According to BLYP, ScRbGeCl6 (No. 149) (-2.25% biaxial strain in the (10-10) plane) has a volume of 33 Å³/atom.
At the MACE-MPA-0+D3(BJ) (machine-learned potential) level, CeOHI (R-3m) shows a lowest optical phonon at the zone centre (negative if imaginary) of 38.82 cm⁻¹.